First-principles data

UBi2O6 in #164, +3% biaxial strain in the (0001) plane, other dimensions held / PBEsol / directionally averaged hole effective mass (harmonic mean): 1.940 m_0 / strain-induced change in total energy: 26.34 meV per atom / avg. in-plane stress (+ = tension): 9.543 GPa
C10H6Tl2F4N4 in C2/m / GLLB-SC (remark: doubtful) / directionally averaged hole effective mass (harmonic mean): 2.890 m_0
Pb2Y2ZnW2O12 in #148, +1% biaxial strain in the (0001) plane, other dimensions held / PBEsol / directionally averaged hole effective mass (harmonic mean): 0.952 m_0 / strain-induced change in total energy: 2.295 meV per atom / avg. in-plane stress (+ = tension): 3.312 GPa
Li3VO4 in #13, -3% uniaxial strain along [010], other dimensions held / LDA / directionally averaged hole effective mass (harmonic mean): 1.408 m_0